Calculated properties

Task: estimate the GGA-PBEsol result for tetragonal NaCuHgSnSe4 (I-4).
Answer: lowest optical phonon at the zone centre (negative if imaginary) 31.26 cm⁻¹

Q: What does rVV10 give for trigonal Sn3TeS3Se2 (P3m1)?
A: The lowest optical phonon at the zone centre (negative if imaginary) is 18.55 cm⁻¹.

Q: What does GGA-PBEsol give for tetragonal V3Ta2MoC6 (P4mm)?
A: The lowest optical phonon at the zone centre (negative if imaginary) is 81.65 cm⁻¹.

Task: estimate the r²SCAN result for cubic CsRbAuI (F-43m).
Answer: lowest optical phonon at the zone centre (negative if imaginary) 39.30 cm⁻¹